First-principles data

rev-vdW-DF2 run on bare (0001)-oriented cobalt surface, ordered monolayer of the amine C10H6F17N (R-NH2 → RNH2*, R = 1H,1H,2H,2H-perfluorodecyl), areal density 2.72 nm⁻², 1-molecule supercell finished: N_gauche in the tails = 0 per cell, mean number of surface anchoring bonds = 1 per molecule, bond distance between the adsorbate N and the surface Co = 2.09 angstrom
RPBE on r2SCAN geometries run on Si on W's site in amorphous Ta40W35Si25, mean over sites (remark: not checked against measurements; a learned potential made the glass; only 2 sites gave a value) finished: substitution energy with bulk Si and bulk W as reference states = -0.20 eV